Q: What does r2SCAN meta-GGA give for a neutral O vacancy in ZrSnO4 [Cmmm]?
A: The change in total cell magnetization due to one vacancy is 0.00 Bohr magnetons.

Task: estimate the r²SCAN+rVV10 result for a neutral Te vacancy in CsDy2Ag3Te5 [Cmcm] (remark: 4f moments left out).
Answer: change in total cell magnetization due to one vacancy 0.00 Bohr magnetons

Task: estimate the r2SCAN meta-GGA result for a neutral O vacancy in Cu2IrO5 [C2/c].
Answer: change in total cell magnetization due to one vacancy 0.22 Bohr magnetons

Q: What does r²SCAN+rVV10 give for a neutral mercury-site vacancy in silver mercury indium telluride AgHg₂InTe₄ [I-42m]?
A: The change in total cell magnetization due to one vacancy is 0.00 Bohr magnetons.

Q: What does r2SCAN meta-GGA give for a neutral nitrogen-site vacancy in hafnium zinc nitride Hf₂ZnN [P6₃/mmc]?
A: The change in total cell magnetization due to one vacancy is 0.00 Bohr magnetons.

Q: What does r2SCAN meta-GGA give for a neutral O vacancy in PbZrO3 [Pbam]?
A: The change in total cell magnetization due to one vacancy is 0.00 Bohr magnetons.

Q: What does r2SCAN meta-GGA give for a neutral bismuth-site vacancy in Ba-Au-Bi compound BaAu₃Bi₃ [P6₃/m]?
A: The change in total cell magnetization due to one vacancy is 0.00 Bohr magnetons.

Task: estimate the r2SCAN meta-GGA result for a neutral oxygen-site vacancy in double perovskite RhZnLa₂O₆.
Answer: change in total cell magnetization due to one vacancy -2.01 Bohr magnetons

Task: estimate the r2SCAN meta-GGA result for a neutral carbon-site vacancy in tantalum niobium carbide TaNb₅C₄ [C2/m].
Answer: change in total cell magnetization due to one vacancy 0.00 Bohr magnetons

Task: estimate the r²SCAN+U result for a neutral titanium-site vacancy in lithium titanium vanadium oxide Li₂TiVO₅ [P4/nmm].
Answer: change in total cell magnetization due to one vacancy 0.00 Bohr magnetons

Q: What does r2SCAN meta-GGA give for a neutral nitrogen-site vacancy in scandium hafnium nitride Sc₂Hf₂N₃ [C2/m]?
A: The change in total cell magnetization due to one vacancy is 0.00 Bohr magnetons.

Q: What does r²SCAN+U give for a neutral Mn vacancy in Mn3WO6 [R-3]?
A: The change in total cell magnetization due to one vacancy is -7 Bohr magnetons.